Relaxed structures from a DFT study of interstitial H near the interface of pseudomorphic Al0.5Ga0.5N on GaN(0001)

They can include metastable forms and reference structures, such as a clean host or a free molecule. Learned potentials proposed many of the starting structures, and made any amorphous part.

A periodic cell (Al40Ga120HN160, charge -1), relaxed in r2SCAN:
321
Lattice="12.7344 0 0 0 11.0283 0 0 0 25.6158" pbc="T T T"
N 3.18 1.835 0.673
N 6.369 1.838 0.721
N 9.547 1.836 0.676
N 12.733 1.838 0.721
N 1.588 4.592 0.673
N 4.776 4.594 0.719
N 7.957 4.594 0.678
N 11.142 4.596 0.724
N 3.184 7.348 0.722
N 6.365 7.348 0.676
N 12.73 7.348 0.676
N 9.551 7.352 0.726
N 1.591 10.107 0.72
N 4.773 10.105 0.674
N 7.96 10.107 0.722
N 11.138 10.105 0.676
Ga 1.595 0.92 1.345
Ga 4.769 0.914 1.333
Ga 7.964 0.919 1.349
Ga 11.134 0.912 1.336
Ga 0.004 3.679 1.348
Ga 3.177 3.672 1.335
Ga 6.371 3.679 1.348
Ga 9.544 3.672 1.34
Ga 1.583 6.426 1.337
Ga 4.781 6.432 1.349
Ga 7.952 6.429 1.342
Ga 3.188 9.19 1.346
Ga 6.361 9.184 1.337
Ga 12.726 9.184 1.337
Ga 11.146 6.436 1.354
Ga 9.555 9.192 1.355
N 1.589 0.919 3.292
N 4.774 0.916 3.284
N 7.963 0.915 3.296
N 11.135 0.912 3.289
N -0.001 3.68 3.296
N 3.18 3.675 3.286
N 6.369 3.679 3.296
N 9.547 3.674 3.295
N 1.583 6.426 3.29
N 4.78 6.428 3.297
N 7.955 6.433 3.297
N 11.143 6.435 3.305
N 3.184 9.184 3.292
N 6.366 9.185 3.289
N 9.551 9.191 3.306
N 12.728 9.185 3.289
Ga 3.183 1.837 3.929
Ga 6.37 1.838 3.923
Ga 9.55 1.836 3.939
Ga 12.726 1.838 3.922
Ga 1.593 4.59 3.943
Ga 4.771 4.589 3.939
Ga 7.958 4.596 3.941
Ga 11.14 4.595 3.938
Ga 3.181 7.34 3.924
Ga 0.001 7.353 3.946
Ga 6.364 7.353 3.946
Ga 9.548 7.352 3.941
Ga 1.589 10.105 3.927
Ga 4.775 10.106 3.93
Ga 7.954 10.105 3.942
Ga 11.144 10.107 3.946
N 3.182 1.832 5.87
N 6.382 1.844 5.864
N 9.549 1.839 5.89
N 12.715 1.845 5.864
N 1.593 4.582 5.894
N 4.771 4.582 5.892
N 7.959 4.6 5.893
N 11.139 4.6 5.891
N 3.182 7.326 5.866
N 0.003 7.354 5.898
N 6.361 7.354 5.898
N 9.549 7.354 5.894
N 1.591 10.105 5.87
N 4.773 10.106 5.871
N 7.952 10.105 5.896
N 11.146 10.106 5.898
Ga 1.576 0.923 6.5
Ga 4.787 0.923 6.501
Ga 7.957 0.918 6.529
Ga 11.141 0.919 6.529
Ga 6.367 3.672 6.529
Ga 9.549 3.678 6.531
Ga 12.73 3.672 6.529
Ga 1.593 6.422 6.532
Ga 4.771 6.421 6.532
Ga 7.955 6.439 6.535
Ga 11.143 6.438 6.535
Ga 3.181 9.168 6.501
Ga 9.549 9.193 6.538
Ga 3.182 3.652 6.553
Ga 0.015 9.196 6.554
Ga 6.349 9.196 6.554
N 1.515 0.957 8.414
N 4.846 0.956 8.414
N 3.182 9.097 8.416
N 7.971 0.917 8.485
N 11.126 0.918 8.482
N 3.181 3.626 8.503
N 6.379 3.684 8.485
N 9.549 3.682 8.486
N 12.717 3.685 8.485
N 1.583 6.403 8.485
N 4.78 6.402 8.488
N 7.955 6.445 8.489
N 11.142 6.445 8.491
N 0.034 9.207 8.504
N 6.33 9.206 8.504
N 9.549 9.196 8.493
Ga 6.381 1.843 9.106
Ga 9.55 1.838 9.119
Ga 12.713 1.843 9.106
Ga 1.599 4.565 9.119
Ga 4.763 4.563 9.122
Ga 7.958 4.606 9.118
Ga 11.139 4.606 9.121
Ga 3.18 7.32 9.106
Ga 0.014 7.367 9.118
Ga 6.351 7.367 9.118
Ga 9.547 7.36 9.123
Ga 7.936 10.106 9.121
Ga 11.162 10.107 9.118
Ga 3.182 1.709 9.151
Ga 1.697 10.166 9.154
Ga 4.667 10.165 9.151
H 3.179 11.022 9.786
N 6.361 1.833 11.077
N 9.551 1.836 11.078
N 12.732 1.833 11.077
N 3.184 1.885 11.134
N 1.588 4.602 11.081
N 4.775 4.599 11.086
N 7.96 4.591 11.078
N 11.136 4.588 11.083
N 6.375 7.345 11.08
N 9.546 7.347 11.086
N 12.726 7.345 11.08
N 3.179 7.351 11.077
N 1.546 10.081 11.141
N 4.817 10.084 11.134
N 7.961 10.105 11.085
N 11.136 10.107 11.079
Ga 1.601 0.911 11.708
Ga 4.762 0.91 11.718
Ga 7.954 0.916 11.703
Ga 11.143 0.914 11.713
Ga 0.003 3.671 11.703
Ga 3.179 3.696 11.733
Ga 6.363 3.671 11.703
Ga 9.546 3.669 11.715
Ga 1.586 6.437 11.713
Ga 4.776 6.439 11.702
Ga 7.955 6.425 11.716
Ga 11.141 6.427 11.706
Ga 3.183 9.199 11.708
Ga 6.383 9.176 11.733
Ga 9.55 9.19 11.705
Ga 12.71 9.175 11.733
N 1.619 0.936 13.674
N 4.745 0.9 13.698
N 7.989 0.934 13.664
N 11.109 0.898 13.688
N 0.029 3.692 13.665
N 3.151 3.67 13.708
N 6.397 3.692 13.664
N 9.518 3.654 13.687
N 1.556 6.416 13.69
N 7.928 6.409 13.69
N 11.17 6.446 13.666
N 4.807 6.452 13.665
N 3.213 9.204 13.674
N 6.346 9.163 13.708
N 9.58 9.205 13.666
N 12.689 9.163 13.708
Ga 0 1.836 14.276
Al 3.182 1.84 14.261
Ga 6.366 1.836 14.276
Al 9.549 1.834 14.262
Al 1.588 4.598 14.269
Ga 4.777 4.598 14.279
Al 7.958 4.59 14.263
Ga 11.142 4.591 14.274
Al 6.368 7.347 14.27
Ga 9.55 7.35 14.275
Al 12.73 7.347 14.27
Ga 3.183 7.351 14.276
Ga 1.587 10.105 14.271
Al 4.777 10.105 14.261
Ga 7.961 10.107 14.281
Al 11.138 10.106 14.27
N 3.149 1.818 16.164
N 9.516 1.817 16.162
N 0.026 1.854 16.241
N 6.397 1.854 16.241
N 1.554 4.575 16.168
N 4.806 4.611 16.243
N 7.925 4.573 16.163
N 11.169 4.609 16.239
N 6.333 7.327 16.169
N 12.698 7.328 16.169
N 3.211 7.365 16.241
N 9.579 7.367 16.24
N 1.618 10.123 16.24
N 4.742 10.087 16.164
N 7.989 10.125 16.244
N 11.105 10.089 16.169
Al 1.594 0.919 16.796
Ga 4.766 0.912 16.799
Al 7.962 0.92 16.8
Ga 11.132 0.913 16.804
Al 0.001 3.676 16.8
Ga 3.174 3.67 16.8
Al 6.37 3.676 16.8
Ga 9.541 3.668 16.802
Ga 1.582 6.427 16.805
Al 4.778 6.433 16.802
Ga 7.95 6.425 16.804
Al 11.144 6.432 16.8
Al 3.185 9.19 16.796
Ga 6.358 9.183 16.801
Al 9.553 9.19 16.802
Ga 12.724 9.183 16.801
N 1.625 0.937 18.694
N 7.993 0.937 18.696
N 0.032 3.694 18.696
N 6.401 3.694 18.696
N 4.809 6.451 18.697
N 11.175 6.45 18.696
N 3.217 9.208 18.694
N 9.584 9.207 18.697
N 4.742 0.898 18.764
N 11.108 0.898 18.766
N 3.15 3.656 18.765
N 9.517 3.655 18.765
N 1.558 6.413 18.767
N 7.926 6.411 18.766
N 6.334 9.169 18.765
N 12.7 9.169 18.765
Ga 0.006 1.84 19.331
Al 3.177 1.833 19.329
Ga 6.373 1.84 19.331
Al 9.545 1.833 19.332
Al 1.586 4.59 19.331
Ga 4.781 4.597 19.331
Al 7.953 4.59 19.332
Ga 11.148 4.597 19.333
Al 6.361 7.347 19.331
Al 12.728 7.347 19.331
Ga 3.189 7.355 19.332
Ga 9.556 7.354 19.333
Ga 1.597 10.111 19.33
Al 4.769 10.104 19.329
Ga 7.964 10.111 19.332
Al 11.136 10.104 19.331
N 3.146 1.815 21.222
N 9.514 1.816 21.224
N 1.554 4.572 21.223
N 7.922 4.572 21.224
N 6.331 7.329 21.224
N 12.696 7.329 21.224
N 4.738 10.086 21.223
N 11.105 10.086 21.224
N 0.029 1.854 21.294
N 6.397 1.854 21.294
N 4.805 4.611 21.294
N 11.172 4.611 21.295
N 3.213 7.368 21.294
N 9.58 7.368 21.295
N 1.621 10.125 21.293
N 7.989 10.125 21.294
Al 1.594 0.919 21.862
Ga 4.765 0.912 21.861
Al 7.962 0.919 21.864
Ga 11.132 0.912 21.862
Al 0.002 3.676 21.863
Ga 3.173 3.668 21.861
Al 6.37 3.676 21.863
Ga 9.54 3.669 21.864
Ga 1.581 6.426 21.862
Al 4.778 6.434 21.863
Ga 7.949 6.426 21.863
Al 11.145 6.434 21.864
Al 3.186 9.191 21.863
Ga 6.357 9.183 21.862
Al 9.553 9.19 21.864
Ga 12.724 9.183 21.862
N 1.626 0.938 23.756
N 4.74 0.897 23.818
N 7.994 0.938 23.757
N 11.106 0.897 23.82
N 0.034 3.695 23.756
N 3.147 3.654 23.818
N 6.403 3.695 23.756
N 9.515 3.655 23.821
N 1.555 6.411 23.819
N 7.924 6.411 23.821
N 4.81 6.452 23.756
N 11.176 6.452 23.758
N 3.218 9.209 23.756
N 6.332 9.168 23.819
N 9.585 9.208 23.757
N 12.698 9.168 23.819
Ga 0.003 1.839 24.389
Al 3.179 1.834 24.395
Ga 6.371 1.839 24.389
Al 9.546 1.835 24.397
Al 1.587 4.591 24.395
Ga 4.779 4.596 24.388
Al 7.955 4.592 24.399
Ga 11.146 4.597 24.391
Al 6.363 7.348 24.397
Al 12.729 7.348 24.397
Ga 3.187 7.352 24.389
Ga 9.554 7.354 24.393
Ga 1.595 10.11 24.388
Al 4.771 10.105 24.396
Ga 7.963 10.11 24.39
Al 11.138 10.105 24.397

A periodic cell (Al40Ga120HN160, charge -1), relaxed in r2SCAN:
321
Lattice="12.7344 0 0 0 11.0283 0 0 0 25.6158" pbc="T T T"
N 0 1.836 0.718
N 3.182 1.834 0.675
N 6.367 1.837 0.721
N 9.545 1.834 0.675
N 1.589 4.59 0.673
N 4.776 4.594 0.723
N 7.954 4.592 0.677
N 11.142 4.592 0.718
N 3.185 7.349 0.721
N 6.364 7.349 0.68
N 9.55 7.349 0.721
N 12.731 7.345 0.675
N 1.593 10.105 0.719
N 4.773 10.104 0.675
N 7.958 10.106 0.721
N 11.138 10.103 0.673
Ga 1.596 0.918 1.345
Ga 4.77 0.911 1.336
Ga 7.961 0.917 1.348
Ga 11.135 0.912 1.333
Ga 0.004 3.676 1.346
Ga 3.176 3.671 1.335
Ga 9.543 3.671 1.335
Ga 1.586 6.425 1.337
Ga 7.952 6.428 1.341
Ga 11.144 6.431 1.349
Ga 3.188 9.189 1.349
Ga 6.36 9.184 1.342
Ga 9.553 9.189 1.349
Ga 12.727 9.182 1.333
Ga 6.371 3.676 1.351
Ga 4.779 6.434 1.354
N 1.594 0.917 3.291
N 4.775 0.911 3.288
N 7.955 0.913 3.296
N 11.136 0.915 3.283
N 0 3.675 3.293
N 3.181 3.676 3.288
N 6.367 3.675 3.301
N 9.546 3.676 3.288
N 1.592 6.424 3.289
N 4.775 6.434 3.304
N 7.955 6.431 3.297
N 11.138 6.426 3.297
N 3.186 9.186 3.296
N 6.363 9.187 3.298
N 9.548 9.186 3.296
N 12.73 9.181 3.284
Ga 3.188 1.838 3.925
Ga 6.364 1.834 3.935
Ga 9.544 1.838 3.925
Ga 12.731 1.835 3.925
Ga 1.589 4.588 3.942
Ga 4.772 4.594 3.937
Ga 7.958 4.595 3.94
Ga 11.141 4.588 3.939
Ga -0.001 7.34 3.927
Ga 3.179 7.35 3.941
Ga 6.366 7.352 3.944
Ga 9.55 7.35 3.942
Ga 1.59 10.104 3.926
Ga 4.772 10.105 3.945
Ga 7.959 10.104 3.941
Ga 11.141 10.105 3.929
N 3.199 1.844 5.865
N 6.365 1.838 5.888
N 9.532 1.844 5.865
N 12.732 1.831 5.867
N 1.587 4.581 5.893
N 4.774 4.599 5.891
N 7.956 4.599 5.892
N 11.143 4.581 5.891
N 12.732 7.325 5.867
N 3.177 7.352 5.896
N 6.365 7.354 5.896
N 9.553 7.352 5.896
N 1.588 10.104 5.869
N 4.768 10.105 5.897
N 7.961 10.104 5.895
N 11.142 10.105 5.871
Ga 1.603 0.922 6.499
Ga 4.773 0.918 6.528
Ga 7.956 0.917 6.528
Ga 11.127 0.922 6.5
Ga 3.184 3.672 6.528
Ga 6.364 3.676 6.53
Ga 9.546 3.672 6.528
Ga 1.587 6.42 6.531
Ga 4.77 6.437 6.534
Ga 7.96 6.438 6.534
Ga 11.142 6.42 6.531
Ga 6.365 9.193 6.537
Ga 12.732 9.168 6.501
Ga 12.732 3.65 6.552
Ga 3.164 9.195 6.553
Ga 9.565 9.195 6.553
N 1.664 0.956 8.413
N 11.066 0.955 8.413
N 12.732 9.096 8.414
N 4.788 0.917 8.481
N 7.941 0.917 8.484
N 12.731 3.624 8.505
N 3.196 3.684 8.482
N 6.364 3.681 8.487
N 9.534 3.683 8.482
N 1.596 6.402 8.485
N 4.771 6.444 8.49
N 7.958 6.444 8.488
N 11.133 6.401 8.487
N 3.145 9.205 8.505
N 6.364 9.196 8.49
N 9.582 9.205 8.505
Ga 3.2 1.844 9.103
Ga 6.364 1.836 9.12
Ga 9.531 1.843 9.103
Ga 1.581 4.564 9.118
Ga 4.772 4.604 9.12
Ga 7.957 4.606 9.117
Ga 11.148 4.562 9.121
Ga 12.733 7.32 9.103
Ga 3.164 7.365 9.12
Ga 6.365 7.36 9.12
Ga 9.562 7.365 9.12
Ga 4.753 10.106 9.117
Ga 7.975 10.105 9.12
Ga 12.731 1.706 9.153
Ga 1.48 10.165 9.152
Ga 11.248 10.165 9.15
H -0.001 11.023 9.783
N 3.18 1.834 11.07
N 6.362 1.832 11.083
N 9.551 1.834 11.07
N 12.729 1.881 11.139
N 1.595 4.6 11.08
N 4.771 4.587 11.082
N 7.956 4.589 11.076
N 11.133 4.598 11.086
N 3.186 7.341 11.085
N 6.366 7.348 11.079
N 9.537 7.341 11.085
N -0.001 7.352 11.071
N 1.628 10.079 11.139
N 4.781 10.106 11.079
N 7.947 10.104 11.084
N 11.1 10.082 11.133
Ga 1.58 0.91 11.707
Ga 4.766 0.913 11.713
Ga 7.961 0.915 11.702
Ga 11.147 0.908 11.717
Ga 3.175 3.668 11.713
Ga 6.365 3.67 11.704
Ga 9.549 3.668 11.713
Ga 12.733 3.696 11.722
Ga 1.588 6.435 11.712
Ga 4.774 6.426 11.705
Ga 7.953 6.423 11.715
Ga 11.139 6.437 11.702
Ga 3.201 9.176 11.722
Ga 6.362 9.187 11.715
Ga 9.529 9.176 11.722
Ga 12.729 9.195 11.717
N 1.623 0.935 13.673
N 4.742 0.896 13.688
N 7.988 0.933 13.664
N 11.106 0.899 13.697
N 0.029 3.705 13.684
N 3.15 3.654 13.688
N 6.396 3.689 13.663
N 9.516 3.654 13.687
N 1.56 6.414 13.689
N 4.806 6.445 13.664
N 7.923 6.408 13.688
N 11.17 6.451 13.664
N 3.224 9.198 13.683
N 6.333 9.167 13.69
N 9.568 9.198 13.683
N 12.701 9.166 13.697
Al 3.181 1.834 14.264
Ga 6.366 1.833 14.273
Al 9.549 1.834 14.264
Ga 12.733 1.839 14.27
Al 1.592 4.596 14.268
Ga 4.774 4.59 14.274
Al 7.956 4.589 14.262
Ga 11.139 4.597 14.278
Ga 3.185 7.346 14.28
Al 6.365 7.348 14.264
Ga 9.547 7.346 14.28
Al 12.732 7.35 14.265
Ga 1.593 10.104 14.27
Al 4.776 10.105 14.269
Ga 7.954 10.106 14.28
Al 11.137 10.104 14.26
N 3.151 1.816 16.165
N 9.514 1.816 16.164
N 0.028 1.853 16.239
N 6.395 1.852 16.237
N 1.56 4.574 16.167
N 4.804 4.608 16.238
N 7.923 4.572 16.162
N 11.167 4.61 16.242
N 6.332 7.329 16.163
N 12.699 7.327 16.165
N 3.212 7.363 16.243
N 9.577 7.363 16.243
N 1.621 10.122 16.239
N 4.743 10.088 16.168
N 7.984 10.124 16.244
N 11.106 10.086 16.163
Al 1.593 0.918 16.795
Ga 4.766 0.912 16.804
Al 7.96 0.919 16.8
Ga 11.133 0.911 16.799
Al 0.002 3.675 16.796
Ga 3.175 3.668 16.803
Al 6.369 3.674 16.798
Ga 9.54 3.668 16.803
Ga 1.582 6.425 16.805
Al 4.778 6.431 16.799
Ga 7.948 6.423 16.803
Al 11.144 6.432 16.801
Al 3.186 9.189 16.797
Ga 6.357 9.182 16.805
Al 9.552 9.189 16.797
Ga 12.725 9.182 16.799
N 1.625 0.936 18.693
N 7.991 0.936 18.696
N 0.033 3.693 18.694
N 6.4 3.692 18.694
N 4.809 6.449 18.695
N 11.176 6.45 18.697
N 3.217 9.207 18.694
N 9.583 9.207 18.694
N 4.742 0.897 18.766
N 11.108 0.897 18.763
N 3.15 3.654 18.766
N 9.516 3.654 18.765
N 1.558 6.411 18.767
N 7.924 6.41 18.765
N 6.333 9.167 18.767
N 12.7 9.168 18.763
Ga 0.005 1.839 19.328
Al 3.177 1.832 19.33
Ga 6.373 1.839 19.332
Al 9.545 1.832 19.33
Al 1.585 4.589 19.33
Ga 4.781 4.595 19.332
Al 7.952 4.589 19.331
Ga 11.148 4.596 19.331
Al 6.361 7.345 19.332
Al 12.728 7.347 19.331
Ga 3.19 7.353 19.331
Ga 9.556 7.353 19.331
Ga 1.597 10.11 19.329
Al 4.769 10.103 19.331
Ga 7.965 10.11 19.331
Al 11.136 10.103 19.329
N 3.146 1.814 21.223
N 9.513 1.814 21.223
N 1.555 4.571 21.223
N 7.921 4.571 21.224
N 6.33 7.327 21.224
N 12.697 7.328 21.223
N 4.738 10.085 21.223
N 11.105 10.085 21.222
N 0.03 1.852 21.292
N 6.397 1.853 21.294
N 4.805 4.61 21.294
N 11.172 4.609 21.293
N 3.214 7.367 21.293
N 9.58 7.367 21.293
N 1.622 10.124 21.292
N 7.988 10.124 21.293
Al 1.594 0.918 21.862
Ga 4.765 0.91 21.862
Al 7.962 0.918 21.863
Ga 11.132 0.91 21.86
Al 0.003 3.675 21.861
Ga 3.173 3.667 21.861
Al 6.37 3.675 21.864
Ga 9.54 3.667 21.861
Ga 1.581 6.424 21.861
Al 4.778 6.432 21.864
Ga 7.948 6.424 21.863
Al 11.145 6.432 21.862
Al 3.186 9.189 21.862
Ga 6.356 9.181 21.862
Al 9.553 9.189 21.862
Ga 12.724 9.181 21.861
N 1.627 0.936 23.755
N 4.74 0.895 23.819
N 7.993 0.936 23.756
N 11.106 0.895 23.818
N 0.034 3.693 23.754
N 3.148 3.653 23.819
N 6.402 3.694 23.757
N 9.514 3.653 23.819
N 1.556 6.41 23.818
N 7.922 6.41 23.82
N 4.81 6.451 23.757
N 11.177 6.45 23.755
N 3.219 9.207 23.755
N 6.331 9.166 23.819
N 9.585 9.207 23.755
N 12.698 9.166 23.818
Ga 0.003 1.837 24.387
Al 3.18 1.833 24.396
Ga 6.371 1.838 24.389
Al 9.546 1.833 24.396
Al 1.587 4.59 24.395
Ga 4.779 4.595 24.39
Al 7.954 4.59 24.398
Ga 11.146 4.594 24.387
Al 6.363 7.347 24.399
Al 12.73 7.346 24.396
Ga 3.187 7.351 24.389
Ga 9.554 7.351 24.389
Ga 1.596 10.108 24.387
Al 4.771 10.103 24.396
Ga 7.962 10.108 24.389
Al 11.137 10.103 24.395

A periodic cell (Al40Ga120HN160, charge +1), relaxed in r2SCAN:
321
Lattice="12.7344 0 0 0 11.0283 0 0 0 25.6158" pbc="T T T"
N 3.179 1.837 0.684
N 6.366 1.839 0.728
N 9.545 1.836 0.682
N 12.733 1.838 0.729
N 1.587 4.594 0.685
N 4.774 4.596 0.729
N 7.953 4.594 0.682
N 11.141 4.596 0.729
N 3.182 7.353 0.729
N 6.362 7.351 0.683
N 9.548 7.353 0.728
N 12.73 7.351 0.683
N 1.591 10.109 0.728
N 4.771 10.107 0.683
N 7.957 10.11 0.728
N 11.137 10.107 0.682
Ga 1.594 0.921 1.345
Ga 4.768 0.915 1.334
Ga 7.96 0.921 1.347
Ga 11.133 0.915 1.333
Ga 0.001 3.679 1.346
Ga 3.175 3.672 1.335
Ga 6.369 3.678 1.346
Ga 9.541 3.672 1.333
Ga 1.583 6.43 1.335
Ga 4.778 6.436 1.346
Ga 7.95 6.43 1.334
Ga 11.143 6.437 1.344
Ga 3.186 9.193 1.346
Ga 6.359 9.186 1.335
Ga 9.552 9.193 1.346
Ga 12.725 9.187 1.333
N 1.589 0.917 3.302
N 4.77 0.915 3.296
N 7.955 0.918 3.304
N 11.134 0.915 3.294
N 3.177 3.673 3.299
N 6.364 3.675 3.304
N 9.541 3.673 3.294
N 12.73 3.675 3.306
N 1.585 6.431 3.299
N 4.773 6.433 3.304
N 7.951 6.431 3.296
N 11.137 6.434 3.301
N 3.181 9.19 3.304
N 6.361 9.187 3.297
N 9.547 9.19 3.303
N 12.727 9.189 3.295
Ga 3.181 1.834 3.925
Ga 6.362 1.836 3.926
Ga 9.546 1.837 3.928
Ga 12.728 1.831 3.918
Ga 1.587 4.594 3.927
Ga 4.772 4.594 3.923
Ga 7.953 4.595 3.929
Ga 11.131 4.595 3.918
Ga 3.18 7.351 3.923
Ga 6.363 7.351 3.93
Ga 9.543 7.351 3.925
Ga 12.727 7.353 3.924
Ga 1.586 10.106 3.924
Ga 4.773 10.108 3.93
Ga 7.953 10.107 3.926
Ga 11.137 10.107 3.928
N 3.179 1.831 5.887
N 6.361 1.836 5.889
N 9.544 1.836 5.889
N 12.727 1.827 5.881
N 1.583 4.591 5.897
N 4.771 4.594 5.888
N 7.951 4.594 5.89
N 11.127 4.596 5.881
N 6.359 7.349 5.892
N 3.179 7.351 5.888
N 9.542 7.35 5.888
N 12.724 7.353 5.886
N 1.586 10.105 5.888
N 4.771 10.106 5.891
N 7.952 10.107 5.889
N 11.135 10.106 5.889
Ga 1.587 0.913 6.511
Ga 4.773 0.914 6.516
Ga 7.952 0.915 6.517
Ga 11.133 0.913 6.513
Ga 3.187 3.666 6.497
Ga 6.362 3.672 6.516
Ga 9.539 3.673 6.513
Ga 12.709 3.663 6.48
Ga 1.583 6.442 6.497
Ga 4.769 6.431 6.518
Ga 7.951 6.432 6.517
Ga 11.132 6.434 6.511
Ga 3.178 9.19 6.515
Ga 6.363 9.187 6.518
Ga 9.542 9.188 6.517
Ga 12.727 9.191 6.515
N 1.587 0.915 8.478
N 4.771 0.915 8.479
N 7.953 0.916 8.48
N 11.134 0.914 8.476
N 3.173 3.668 8.47
N 6.358 3.672 8.482
N 9.539 3.674 8.476
N 12.692 3.654 8.456
N 1.578 6.43 8.47
N 4.763 6.427 8.487
N 7.95 6.432 8.478
N 11.133 6.434 8.478
N 3.176 9.187 8.482
N 6.362 9.186 8.479
N 9.543 9.188 8.48
N 12.728 9.189 8.477
Ga 1.542 4.567 8.943
Ga 3.182 1.828 9.103
Ga 6.363 1.832 9.112
Ga 9.544 1.837 9.105
Ga 12.725 1.819 9.095
Ga 4.772 4.587 9.105
Ga 7.951 4.596 9.106
Ga 11.119 4.599 9.095
Ga 3.174 7.354 9.105
Ga 6.361 7.35 9.11
Ga 9.538 7.353 9.109
Ga 12.722 7.356 9.102
Ga 1.584 10.104 9.11
Ga 4.774 10.105 9.106
Ga 7.952 10.107 9.111
Ga 11.134 10.107 9.105
H 2.542 5.145 10.661
N 1.71 4.663 11.029
N 3.194 1.809 11.066
N 6.367 1.837 11.074
N 9.558 1.848 11.064
N 0.018 1.852 11.062
N 4.762 4.584 11.079
N 7.967 4.601 11.065
N 11.161 4.607 11.062
N 3.164 7.342 11.079
N 6.361 7.347 11.069
N 9.541 7.356 11.071
N 12.711 7.375 11.066
N 1.586 10.105 11.073
N 4.78 10.099 11.065
N 7.954 10.109 11.072
N 11.139 10.125 11.064
Ga 1.599 0.907 11.709
Ga 4.793 0.894 11.717
Ga 7.965 0.92 11.702
Ga 11.137 0.924 11.711
Ga 12.682 3.648 11.711
Ga 6.383 3.676 11.703
Ga 9.547 3.678 11.711
Ga 4.777 6.435 11.717
Ga 7.953 6.436 11.715
Ga 11.128 6.449 11.709
Ga 3.189 9.198 11.704
Ga 6.369 9.184 11.715
Ga 9.548 9.197 11.703
Ga 12.717 9.214 11.717
Ga 3.268 3.571 11.791
Ga 1.539 6.558 11.791
N 0.056 3.71 13.627
N 1.63 0.939 13.657
N 4.749 0.9 13.681
N 7.997 0.942 13.653
N 11.121 0.912 13.674
N 3.163 3.65 13.708
N 6.405 3.697 13.654
N 9.531 3.665 13.673
N 1.556 6.429 13.709
N 7.929 6.418 13.679
N 4.806 6.452 13.663
N 11.176 6.459 13.656
N 3.217 9.21 13.655
N 6.339 9.173 13.679
N 9.586 9.215 13.654
N 12.703 9.178 13.681
Ga 0.011 1.839 14.28
Al 3.191 1.822 14.289
Ga 6.375 1.84 14.28
Al 9.555 1.843 14.264
Al 1.604 4.603 14.277
Ga 4.796 4.602 14.296
Al 7.966 4.6 14.266
Ga 11.147 4.608 14.279
Ga 3.198 7.365 14.297
Al 6.372 7.356 14.27
Ga 9.549 7.361 14.281
Al 12.721 7.367 14.289
Ga 1.595 10.11 14.284
Al 4.781 10.108 14.27
Ga 7.963 10.114 14.278
Al 11.143 10.117 14.267
N 3.154 1.817 16.17
N 9.521 1.823 16.155
N 0.034 1.863 16.228
N 6.4 1.858 16.233
N 1.562 4.579 16.159
N 4.809 4.615 16.241
N 7.93 4.578 16.157
N 11.18 4.615 16.228
N 6.336 7.335 16.16
N 12.7 7.339 16.17
N 3.216 7.373 16.242
N 9.582 7.372 16.233
N 1.623 10.129 16.236
N 4.744 10.091 16.16
N 7.99 10.129 16.232
N 11.111 10.096 16.158
Al 1.598 0.923 16.81
Ga 4.774 0.913 16.816
Al 7.967 0.924 16.803
Ga 11.136 0.92 16.809
Al 0.008 3.683 16.81
Ga 3.18 3.672 16.817
Al 6.378 3.68 16.808
Ga 9.546 3.674 16.809
Ga 1.584 6.433 16.817
Al 4.784 6.439 16.812
Ga 7.953 6.431 16.811
Al 11.146 6.439 16.809
Al 3.19 9.198 16.811
Ga 6.362 9.188 16.811
Al 9.557 9.197 16.805
Ga 12.726 9.193 16.817
N 1.626 0.942 18.698
N 7.996 0.942 18.693
N 0.037 3.699 18.696
N 6.404 3.698 18.697
N 4.811 6.456 18.699
N 11.177 6.454 18.697
N 3.219 9.213 18.699
N 9.587 9.213 18.694
N 4.745 0.902 18.768
N 11.113 0.904 18.763
N 3.153 3.66 18.767
N 9.521 3.66 18.762
N 1.56 6.416 18.768
N 7.928 6.416 18.765
N 6.336 9.174 18.765
N 12.703 9.175 18.768
Ga 0.008 1.845 19.343
Al 3.18 1.836 19.34
Ga 6.378 1.844 19.341
Al 9.547 1.838 19.337
Al 1.588 4.594 19.342
Ga 4.785 4.601 19.342
Al 7.956 4.595 19.339
Ga 11.151 4.601 19.342
Ga 3.192 7.359 19.343
Al 6.364 7.352 19.34
Ga 9.559 7.359 19.34
Al 12.729 7.352 19.34
Ga 1.6 10.116 19.344
Al 4.772 10.108 19.341
Ga 7.968 10.116 19.339
Al 11.138 10.11 19.339
N 3.148 1.819 21.229
N 9.515 1.819 21.227
N 1.556 4.576 21.23
N 7.924 4.576 21.227
N 6.332 7.333 21.229
N 12.698 7.333 21.229
N 4.74 10.09 21.229
N 11.106 10.091 21.228
N 0.031 1.858 21.299
N 6.399 1.857 21.298
N 4.807 4.614 21.299
N 11.174 4.614 21.299
N 3.214 7.371 21.299
N 9.582 7.372 21.297
N 1.623 10.129 21.3
N 7.99 10.129 21.297
Al 1.596 0.923 21.871
Ga 4.766 0.915 21.869
Al 7.963 0.923 21.869
Ga 11.133 0.915 21.869
Al 0.004 3.68 21.871
Ga 3.175 3.672 21.87
Al 6.372 3.68 21.87
Ga 9.541 3.672 21.869
Ga 1.582 6.429 21.87
Al 4.78 6.437 21.87
Ga 7.95 6.429 21.869
Al 11.146 6.437 21.87
Al 3.188 9.194 21.871
Ga 6.358 9.186 21.869
Al 9.555 9.194 21.869
Ga 12.724 9.186 21.869
N 1.626 0.941 23.764
N 4.74 0.9 23.826
N 7.993 0.94 23.762
N 11.107 0.9 23.826
N 0.034 3.697 23.764
N 3.148 3.657 23.827
N 6.401 3.697 23.763
N 9.515 3.657 23.826
N 1.556 6.414 23.827
N 7.923 6.414 23.826
N 4.81 6.454 23.764
N 11.177 6.454 23.763
N 3.218 9.211 23.764
N 6.332 9.171 23.826
N 9.585 9.212 23.762
N 12.698 9.171 23.826
Ga 0.003 1.841 24.392
Al 3.179 1.837 24.4
Ga 6.371 1.841 24.391
Al 9.546 1.837 24.399
Al 1.587 4.594 24.401
Ga 4.779 4.598 24.392
Al 7.954 4.594 24.399
Ga 11.145 4.598 24.392
Ga 3.187 7.355 24.392
Al 6.363 7.351 24.4
Ga 9.553 7.356 24.391
Al 12.73 7.351 24.4
Ga 1.595 10.112 24.391
Al 4.771 10.108 24.4
Ga 7.962 10.113 24.392
Al 11.137 10.108 24.399
